Simulation summary

tetragonal TiCoC$_2$ (space group P4/nmm) by r²SCAN → D(E) averaged from about 0.2 eV below to about 0.2 eV above E$_F$ 0.553 states/eV per atom
tetragonal Nb$_3$Ni$_4$ (space group I4/mmm), -1.5% biaxial strain in the (110) plane by SOGGA → D(E) averaged from about 0.2 eV below to about 0.2 eV above E$_F$ 0.689 states/eV per atom
tetragonal LaRhP (space group I4$_1$md) by r²SCAN → D(E) averaged from about 0.2 eV below to about 0.2 eV above E$_F$ 0.525 states/eV per atom
tetragonal CaFeCoC$_2$ (space group I$\bar{4}$m2) by PBEsol → D(E) averaged from about 0.2 eV below to about 0.2 eV above E$_F$ 0.416 states/eV per atom, Hill-averaged shear modulus G$_H$ 84.37 GPa, aggregate Young's modulus Y (VRH) 211.2 GPa, elastic stiffness constant C$_{11}$ 357.0 GPa, elastic stiffness constant C$_{12}$ 116.6 GPa, elastic stiffness constant C$_{13}$ 57.64 GPa
monoclinic TaNb$_3$As$_2$P$_2$ (space group C2), +1.5% biaxial strain in the (001) plane by r²SCAN → D(E) averaged from about 0.2 eV below to about 0.2 eV above E$_F$ 0.150 states/eV per atom, E$_{strained}$ − E$_{unstrained}$ 9.116 meV/atom, average in-plane stress (tensile positive) 5.869 GPa
tetragonal FePd$_7$ (space group I4/mmm) by PBEsol+SOC → D(E) averaged from about 0.2 eV below to about 0.2 eV above E$_F$ 1.094 states/eV per atom, largest on-site spin moment 3.260 μ_B, magnitude of the largest atomic orbital magnetic moment 0.060 μ_B
tetragonal VCo$_3$ (space group I4/mmm) by LDA → D(E) averaged from about 0.2 eV below to about 0.2 eV above E$_F$ 1.292 states/eV per atom, average electron speed at the Fermi level 2.153 10⁵ m/s, spin polarisation near the Fermi level -17.31 %, largest on-site spin moment 0.867 μ_B
trigonal LiYbAg$_2$Sb$_2$ (space group P$\bar{3}$m1), +3% biaxial strain in the (0001) plane, other dimensions held by PBEsol (remark: doubtful: the average over energy may be far from the value at the Fermi level itself, and can even change the other way) → D(E) averaged from about 0.2 eV below to about 0.2 eV above E$_F$ 1.190 states/eV per atom
tetragonal BaLaFeTaO$_6$ (space group I$\bar{4}$), -2.4% uniaxial strain along [100], other dimensions held by r²SCAN (remark: doubtful: the cells may be in different spin or electronic states, so their differences needn't come from the stated change) → D(E) averaged from about 0.2 eV below to about 0.2 eV above E$_F$ 0.169 states/eV per atom, largest on-site spin moment 3.507 μ_B
trigonal ZrTa$_6$Nb$_2$ (space group P$\bar{3}$m1) by PBEsol → D(E) averaged from about 0.2 eV below to about 0.2 eV above E$_F$ 1.386 states/eV per atom
Hf4Al3 (space group P6/mmm), +4.5% biaxial strain in the (0001) plane, other dimensions held by r²SCAN → D(E) averaged from about 0.2 eV below to about 0.2 eV above E$_F$ 0.369 states/eV per atom, E$_{strained}$ − E$_{unstrained}$ 69.36 meV/atom, average in-plane stress (tensile positive) 11.74 GPa
hexagonal TaN (space group P6$_3$/mmc), on the lattice of HfN by LAK → D(E) averaged from about 0.2 eV below to about 0.2 eV above E$_F$ 0.200 states/eV per atom
monoclinic Nb$_2$TaSiGe$_5$ (space group C2) by PBEsol → D(E) averaged from about 0.2 eV below to about 0.2 eV above E$_F$ 0.387 states/eV per atom, Hill-averaged shear modulus G$_H$ 122.4 GPa, aggregate Young's modulus Y (VRH) 294.7 GPa, Poisson's ratio (Hill) 0.204, polycrystalline longitudinal sound velocity 6.058 km/s, transverse wave speed c$_T$ in a polycrystalline solid 3.694 km/s
orthorhombic Mn$_3$CuAl$_4$ (space group Pmmm), +1.2% biaxial strain in the (001) plane by r²SCAN → D(E) averaged from about 0.2 eV below to about 0.2 eV above E$_F$ 0.548 states/eV per atom, spin polarisation near the Fermi level -32.72 %, largest on-site spin moment 2.904 μ_B
tetragonal FeTi$_2$Ga$_2$ (space group P4/mbm), -1.5% biaxial strain in the (001) plane by PBEsol → D(E) averaged from about 0.2 eV below to about 0.2 eV above E$_F$ 0.606 states/eV per atom, spin polarisation near the Fermi level -1.33 %, largest on-site spin moment 1.509 μ_B, average in-plane stress (tensile positive) -3.873 GPa
tetragonal Nb$_2$FeZn (space group P4/mmm) by PBEsol → D(E) averaged from about 0.2 eV below to about 0.2 eV above E$_F$ 0.836 states/eV per atom, average electron speed at the Fermi level 3.127 10⁵ m/s, Hill-averaged shear modulus G$_H$ 69.26 GPa, aggregate Young's modulus Y (VRH) 184.7 GPa, elastic stiffness constant C$_{11}$ 283.4 GPa, elastic stiffness constant C$_{12}$ 132.4 GPa
tetragonal VNi$_4$S$_4$ (space group I$\bar{4}$2m) by BLYP → D(E) averaged from about 0.2 eV below to about 0.2 eV above E$_F$ 1.038 states/eV per atom
orthorhombic Ni$_2$AgSn (space group Ama2), at 2 GPa by r²SCAN+rVV10 → D(E) averaged from about 0.2 eV below to about 0.2 eV above E$_F$ 0.600 states/eV per atom
MgCo2 (space group Fd-3m), spins tetrahedral by WC → D(E) averaged from about 0.2 eV below to about 0.2 eV above E$_F$ 1.484 states/eV per atom, largest on-site spin moment 0.654 μ_B, ΔE with respect to the parallel-spin start 87.44 meV per Co atom
epsilon-NbN (space group P6$_3$/mmc), at 3 GPa by HSE06 → D(E) averaged from about 0.2 eV below to about 0.2 eV above E$_F$ 0.394 states/eV per atom
tetragonal Ta$_3$V$_3$In$_2$ (space group I4mm) by r²SCAN+SOC → D(E) averaged from about 0.2 eV below to about 0.2 eV above E$_F$ 0.671 states/eV per atom
monoclinic V$_2$MoTe$_6$ (space group C2/m), +1.5% uniaxial strain along [100], other dimensions held by r²SCAN (remark: doubtful) → D(E) averaged from about 0.2 eV below to about 0.2 eV above E$_F$ 0.353 states/eV per atom
tetragonal BaRhRuSn$_2$ (space group P4/nmm) by MS-B86bl (remark: doubtful: the k-mesh, or the interpolation on it, may be too coarse) → D(E) averaged from about 0.2 eV below to about 0.2 eV above E$_F$ 0.676 states/eV per atom
rocksalt InTe, +2.4% uniaxial strain along [111], other dimensions held by r²SCAN-L → D(E) averaged from about 0.2 eV below to about 0.2 eV above E$_F$ 0.545 states/eV per atom, average electron speed at the Fermi level 8.287 10⁵ m/s, E$_{strained}$ − E$_{unstrained}$ 3.312 meV/atom, uniaxial stress (+ tensile, − compressive) 1.560 GPa
cubic Rh$_7$Cd (space group Fm$\bar{3}$m) by PBEsol → D(E) averaged from about 0.2 eV below to about 0.2 eV above E$_F$ 1.213 states/eV per atom, Hill-averaged shear modulus G$_H$ 131.5 GPa, aggregate Young's modulus Y (VRH) 337.1 GPa, elastic stiffness constant C$_{11}$ 377.7 GPa, elastic stiffness constant C$_{12}$ 197.6 GPa, elastic stiffness constant C$_{44}$ 169.4 GPa
Sc2O (space group I41/amd) by HSE06 → D(E) averaged from about 0.2 eV below to about 0.2 eV above E$_F$ 0.273 states/eV per atom
orthorhombic Pb$_2$GeHgTe$_4$ (space group Cmmm) by r²SCAN → D(E) averaged from about 0.2 eV below to about 0.2 eV above E$_F$ 0.321 states/eV per atom
orthorhombic CdSnSSe (space group Pmm2), at 8 GPa by r²SCAN → D(E) averaged from about 0.2 eV below to about 0.2 eV above E$_F$ 0.196 states/eV per atom
tetragonal Zn$_4$Cu$_3$ (space group I4/mmm), +3% uniaxial strain along [110] by MS-PBEl → D(E) averaged from about 0.2 eV below to about 0.2 eV above E$_F$ 0.225 states/eV per atom
monoclinic Sc$_3$Te$_2$Se$_2$ (space group C2/m) by HSE06 → D(E) averaged from about 0.2 eV below to about 0.2 eV above E$_F$ 0.261 states/eV per atom
rhombohedral PtNi$_2$Cd$_4$ (space group R$\bar{3}$m) by r²SCAN → D(E) averaged from about 0.2 eV below to about 0.2 eV above E$_F$ 0.407 states/eV per atom
trigonal Fe$_2$Co (space group P$\bar{3}$m1) by PBEsol+SOC → D(E) averaged from about 0.2 eV below to about 0.2 eV above E$_F$ 0.729 states/eV per atom, largest on-site spin moment 2.498 μ_B, magnitude of the largest atomic orbital magnetic moment 0.082 μ_B